Simulation summary

Compound	System	Method	Remark	no. of gauche bonds in tails [per cell]	Average number of bonds anchoring the adsorbate to the surface [per molecule]	Average distance from the adsorbate's Si to the surface O atoms it is bonded to [Å]
Si(111), with one OH on each top Si atom	ordered monolayer of the aminosilane C12H29NSi (O-H* + R-SiMe2(NMe2) → O-SiMe2R* + HNMe2, R = octyl), packing density 3.13 molecules/nm², 2 per supercell	rev-vdW-DF2	includes a rearrangement of the surface	0	1	1.67